First-principles data

| formula | symmetry | system | functional | remark | work function [eV] |
|---|---|---|---|---|---|
| TaNb2W2Mo intermetallic | - | (100)-oriented slab, about 10 Å thick (on the ordered crystal's own axes), with Al for the outermost Mo | EV93 | - | 3.3 |
| MgIr8 intermetallic | I4/mmm | (110) face, 11.5 Å film | hybrid DFT (HSE06) | - | 5.5 |
| BaCuCrTe3 | P21/m | (010) surface, 10.5 Å film | DFT (r2SCAN) | - | 4.1 |
| silicon monotelluride | P-3m1 | 2D form, 4 layers | rVV10 | doubtful | 4.0 |
| ZrAgAl intermetallic | P6_3/mmc | (11-20) face, 6.8 Å film | rev-vdW-DF2 | - | 4.6 |
| Ti2Ni2Al intermetallic | P4/mbm | (101) face, 9.6 Å film | HSEsol | - | 3.7 |
| CoCu2 intermetallic | P2/m | (110) face, 8.5 Å film | hybrid DFT (HSE06) | doubtful: the cells may be in different spin or electronic states, so their differences needn't come from the stated change | 4.3 |
| Mn3Co3Si2 | R3m | (11-20) surface, 5.9 Å film | DFT (r2SCAN) | - | 4.5 |
| CoPt2Ni intermetallic | R-3m | (11-20) face, 12.0 Å film | DFT (r2SCAN) | - | 4.8 |
| La5PSb4 | I4/mmm | (001) surface, 15.9 Å film | DFT-PBEsol | - | 3.8 |
| CaIr2B2 | - | (010) film, about 9 Å thick | DFT (r2SCAN) | - | 4.5 |
| La4In3 intermetallic | R-3 | (11-20) face, 14.6 Å film | DFT (LDA) | - | 3.0 |
| yttrium nickel phosphide (YNiP2) | I-4m2 | (100) face, 7.5 Å film | DFT (LDA) | - | 4.1 |
| Sc8Hf2Zr intermetallic | P-1 | (001) face, 13.7 Å film | hybrid DFT (HSE06) | - | 3.2 |
| Pt2Ga2Al intermetallic | P-3m1 | (0001) face, 10.3 Å film | r2SCAN+SOC | - | 4.4 |
| RuNi2Ga3 intermetallic | P4/mmm | (101) face, 8.4 Å film | HISS+SOC | - | 4.6 |